Computed values

| Compound | Space group | System | measured | Theory | Remark | Work function [eV] |
|---|---|---|---|---|---|---|
| MoRu$_{7}$ intermetallic | P$\bar{6}$m2, hexagonal | (11$\bar{2}$0) surface, film 4.1 angstroms in thickness | - | HSE | - | 4.22 |
| Mg$_{4}$AgCu intermetallic | I422, tetragonal | (100) surface, film 13.0 angstroms in thickness | - | r²SCAN+rVV10 | - | 3.55 |
| MgCu2Zn4 | I4/mmm | (101) surface, 7.7 Å film | - | PBEsol+D3(BJ) | - | 4.49 |
| TiAl intermetallic | R$\bar{3}$m, rhombohedral | (10$\bar{1}$1) surface, film 10.0 angstroms in thickness | - | v2-sregTM | - | 4.26 |
| indium antimonide InSb | P4$_{2}$/mnm, tetragonal | (110) surface, film 8.4 angstroms in thickness | InSb (F-43m): work function = 4.75 eV (single crystal, (110) face, n-type) | LDA | - | 4.77 |
| niobium nickel silicide NbNiSi | Pnma, orthorhombic | (001) surface, film 3.5 angstroms in thickness | - | r²SCAN | - | 4.10 |
| Bi$_{4}$Sb$_{2}$SeTe$_{8}$ | - | antimony-site silicon in a sheet, 1-in-4 replacement | - | MVS | - | 5.13 |
| FePd5 | Cmmm | (010) surface, 5.7 Å film | - | HSE | doubtful | 4.86 |
| tungsten arsenide W$_{5}$As$_{4}$ | - | film with its surfaces parallel to the (110) planes, ~14 Å thick, outermost As replaced by Sb | - | HSE | - | 4.28 |
| Mg5Pd4Sn | P4/mmm | (110) surface, 4.4 Å film | - | GGA-PBEsol | - | 3.96 |
| Ni$_{2}$AgSn intermetallic | Ama2, orthorhombic | (100) surface, film 8.8 angstroms in thickness | - | r²SCAN+SOC | - | 4.65 |
| BaPt2Sb2 | C2/m | (110) surface, 14.3 Å film | - | r²SCAN | - | 3.80 |
| α2-Ti$_{3}$Al(10$\bar{1}$1) surface | - | film 13.5 angstroms in thickness | - | GGA-PBEsol | - | 4.02 |
| TiGeO$_{4}$ | - | film with its surfaces parallel to the (100) planes, thickness t ≈ 9 Å (ordered-cell indices), Nb substitution at the outermost Ti sites | - | r²SCAN | doubtful | 4.45 |
| Nb7Ru | I4/mmm | (100) surface, 9.1 Å film | - | r²SCAN | - | 4.45 |
| Fe4Ir | - | (110) film, about 9 Å thick ({310} on the underlying cubic axes) | - | GAM | - | 3.68 |